scalar-relativistic r²SCAN predicts that an isolated pair of neutral Li and Si atoms (lowest electronic state found, positive if the Si end is positive) has a μ at 0.6 Å separation of -0.29 D, a μ at 0.7 Å separation of -0.63 D, a μ at 0.8 Å separation of -0.94 D, a μ at 0.9 Å separation of -1.18 D, a μ at 1 Å separation of -1.36 D and a μ at 1.1 Å separation of -1.48 D.